First-principles data

[LDA] lithium metatitanate (C2/c, monoclinic) (remark: doubtful): directional harmonic mean hole mass ⟨1/m_h*⟩⁻¹ = 1.108 m₀
[r2SCAN+rVV10] WO2Cl2 (Pmc21) (remark: doubtful): directional harmonic mean hole mass ⟨1/m_h*⟩⁻¹ = 1.746 m₀
[optB88-vdW] GeSiO4 (I-4) (remark: doubtful): directional harmonic mean hole mass ⟨1/m_h*⟩⁻¹ = 3.323 m₀
[PBEsol] SrBaMg₄Sb₄ (P2/m, monoclinic): directional harmonic mean hole mass ⟨1/m_h*⟩⁻¹ = 0.225 m₀, modulus of rigidity (Hill average) = 26.34 GPa, VRH Young's modulus = 64.81 GPa, ν (Hill average) = 0.230, v_L (polycrystal) = 4.139 km/s
[r2SCAN] Sn₂OH₂ (C2/m, monoclinic): directional harmonic mean hole mass ⟨1/m_h*⟩⁻¹ = 0.300 m₀
[GFN1-xTB (tight binding)] silicon carbide (P3m1, trigonal), +3% uniaxial strain along [0001]: directional harmonic mean hole mass ⟨1/m_h*⟩⁻¹ = 0.905 m₀, total energy per atom referenced to zero strain = 13.00 meV per atom, stress along the uniaxial loading direction (positive for tension) = 12.12 GPa [measured: unstrained SiC (6H, P63mc): hole mass = 1 m_e]
[LDA] HfZr₂TiO₈ (C222, orthorhombic), -2% biaxial strain in the (001) plane (remark: doubtful): directional harmonic mean hole mass ⟨1/m_h*⟩⁻¹ = 2.394 m₀
[r2SCAN] Ta₃NbO₁₀ (Pm, monoclinic), +1.2% biaxial strain in the (001) plane: directional harmonic mean hole mass ⟨1/m_h*⟩⁻¹ = 5.241 m₀